Simulation summary

When SrIrPb₃ (I4mm, tetragonal) is calculated with DFT-PBEsol, the Allen–Dynes logarithmic average frequency is 5.3 meV, the intrinsic London penetration depth is 78 nm, the intrinsic coherence length ξ_0 is 3255 nm and the λ⟨ω²⟩ is 26 meV².
We ran DFT-PBEsol on LiPt₂Ga (I4/mmm, tetragonal) and found that its Allen–Dynes logarithmic average frequency is 12.8 meV and its λ⟨ω²⟩ is 67 meV².
We ran DFT-PBEsol on Ba2SrCa (Fm-3m) and found that its Allen–Dynes logarithmic average frequency is 4.6 meV and its λ⟨ω²⟩ is 13 meV².
We ran DFT-PBEsol on SnTaS₂ (P-6m2, hexagonal) and found that its Allen–Dynes logarithmic average frequency is 11.7 meV, its intrinsic London penetration depth is 53 nm, its intrinsic coherence length ξ_0 is 3668 nm and its λ⟨ω²⟩ is 129 meV².
We ran DFT-PBEsol on Sr3Al4Si2 (P-3m1) and found that its Allen–Dynes logarithmic average frequency is 14.7 meV, its intrinsic London penetration depth is 68 nm, its intrinsic coherence length ξ_0 is 236 nm, its superconducting gap variation over the Fermi surface is 80 % and its λ⟨ω²⟩ is 209 meV².
We ran DFT-PBEsol on LuAu₄ (I4/m, tetragonal) and found that its Allen–Dynes logarithmic average frequency is 9.2 meV and its λ⟨ω²⟩ is 24 meV².
We ran DFT-PBEsol on LaCoSiH (P4/nmm, tetragonal) and found that its Allen–Dynes logarithmic average frequency is 21.0 meV, its intrinsic London penetration depth is 71 nm, its intrinsic coherence length ξ_0 is 1129 nm and its λ⟨ω²⟩ is 607 meV².
We ran DFT-PBEsol on ThRhSi (P63/mmc) and found that its Allen–Dynes logarithmic average frequency is 6.7 meV, its intrinsic London penetration depth is 81 nm, its intrinsic coherence length ξ_0 is 9 nm, its superconducting gap variation over the Fermi surface is 50 % and its λ⟨ω²⟩ is 235 meV².
We ran DFT-PBEsol on Hf₄RuPd (P4/mmm, tetragonal) and found that its Allen–Dynes logarithmic average frequency is 12.9 meV, its intrinsic London penetration depth is 56 nm, its intrinsic coherence length ξ_0 is 1065 nm and its λ⟨ω²⟩ is 91 meV².
We ran DFT-PBEsol on BaCaAl₂Si₂ (P-6m2, hexagonal) and found that its Allen–Dynes logarithmic average frequency is 13.2 meV, its intrinsic London penetration depth is 81 nm, its intrinsic coherence length ξ_0 is 676 nm and its λ⟨ω²⟩ is 175 meV².
We ran DFT-PBEsol on Zr3Al (Pm-3m) and found that its Allen–Dynes logarithmic average frequency is 16.7 meV, its intrinsic London penetration depth is 62 nm, its intrinsic coherence length ξ_0 is 1106 nm and its λ⟨ω²⟩ is 133 meV².
We ran DFT-PBEsol on LiCoBeAl (P4mm, tetragonal) and found that its Allen–Dynes logarithmic average frequency is 29.0 meV and its λ⟨ω²⟩ is 305 meV².
We ran DFT-r2SCAN on LiSr₂PdH₆ (P4/mmm, tetragonal) and found that its Allen–Dynes logarithmic average frequency is 41.9 meV, its London magnetic penetration depth of the defect-free crystal from r2SCAN is 81 nm, its intrinsic coherence length ξ_0 from r²SCAN is 34 nm, its superconducting gap variation over the Fermi surface (r2SCAN) is 28 % and its twice the first moment of the Eliashberg function α²F(ω) in r2SCAN is 3771 meV².
When TiNb₂ (P-3m1, trigonal) is calculated with DFT-PBEsol, the Allen–Dynes logarithmic average frequency is 15.3 meV, the intrinsic London penetration depth is 57 nm, the intrinsic coherence length ξ_0 is 12 nm, the superconducting gap variation over the Fermi surface is 17 % and the λ⟨ω²⟩ is 380 meV².
When Ti2MoIr (Fm-3m) is calculated with DFT-PBEsol, the Allen–Dynes logarithmic average frequency is 22.8 meV, the intrinsic London penetration depth is 41 nm, the intrinsic coherence length ξ_0 is 215 nm, the superconducting gap variation over the Fermi surface is 58 % and the λ⟨ω²⟩ is 326 meV².
When Sr₂Hg (I4/mmm, tetragonal) is calculated with DFT-PBEsol, the Allen–Dynes logarithmic average frequency is 6.4 meV and the λ⟨ω²⟩ is 16 meV².
When SrNiSb (I4₁md, tetragonal) is calculated with DFT-PBEsol, the Allen–Dynes logarithmic average frequency is 11.9 meV and the λ⟨ω²⟩ is 55 meV².
We ran DFT-PBEsol on Y₂BeGe₂ (P4/mbm, tetragonal) and found that its Allen–Dynes logarithmic average frequency is 18.6 meV, its intrinsic London penetration depth is 83 nm, its intrinsic coherence length ξ_0 is 3196 nm and its λ⟨ω²⟩ is 181 meV².
When La₂SeI (R-3m, rhombohedral) is calculated with DFT-PBEsol, the Allen–Dynes logarithmic average frequency is 7.4 meV, the intrinsic London penetration depth is 58 nm, the intrinsic coherence length ξ_0 is 490 nm, the superconducting gap variation over the Fermi surface is 80 % and the λ⟨ω²⟩ is 56 meV².
When ThSn₂ (Cmcm, orthorhombic) is calculated with DFT-PBEsol, the Allen–Dynes logarithmic average frequency is 11.1 meV and the λ⟨ω²⟩ is 37 meV².
When RaAgAu (P-6m2, hexagonal) is calculated with DFT-PBEsol, the Allen–Dynes logarithmic average frequency is 6.4 meV and the λ⟨ω²⟩ is 13 meV².
We ran DFT-PBEsol on CuCd (Pm-3m, cubic) and found that its Allen–Dynes logarithmic average frequency is 8.4 meV and its λ⟨ω²⟩ is 46 meV².
When ZrBH (R-3m) is calculated with DFT-PBEsol, the Allen–Dynes logarithmic average frequency is 43.1 meV and the λ⟨ω²⟩ is 723 meV².
We ran DFT-PBEsol on ZrNb₇ (R-3m, rhombohedral) and found that its Allen–Dynes logarithmic average frequency is 12.3 meV, its intrinsic London penetration depth is 53 nm, its intrinsic coherence length ξ_0 is 11 nm, its superconducting gap variation over the Fermi surface is 18 % and its λ⟨ω²⟩ is 360 meV².